DFT results

AgOCN [P21/m] by GW (G0W0@r2SCAN) -> calculated min. direct gap 5.38 eV, spectral weight of the quasiparticle peak at the VBM 0.79, quasiparticle renormalization factor Z at the CBM 0.82, calculated band gap including spin-orbit coupling 5.19 eV, calculated E_g^dir (with SOC) 5.37 eV